First-principles data

Formula; Space group; System; Theory; Energy of formation [eV/atom]
Pb4HgSnTe6; P-3m1; -; PBE; -0.31
ordered HgS0.25Se0.75; P3m1; -; PBEsol; -0.22
PbHgBr4; -; free-standing 2D crystal; WC; -0.88
NaLi2S3; Amm2; -; MACE-MPA-0 (machine-learned potential); -0.86